{"formula": "gas-phase reaction Co(MeCp)(C2H4)2 → Co(MeCp)(C2H4) + C2H4", "xc": "r2SCAN-D4//PBE0-D3(BJ)", "remark": "this method missed its lab check", "bond dissociation enthalpy, ΔH_298 [kJ mol⁻¹]": 107.7}